{"formula": "monoclinic HfO2", "case": "defect pair of an interstitial hydrogen atom and magnesium substituting for hafnium (H_i–Mg_Hf), charge -1", "xc": "r²SCAN", "Bader atomic charge at a single Hf site (distance to defect centre: 3.3 Å) [e]": 2.63, "Bader atomic charge at a single O site (distance to defect centre: 3.6 Å) [e]": -1.36, "Bader atomic charge at a single Hf site (distance to defect centre: 3.6 Å) [e]": 2.64}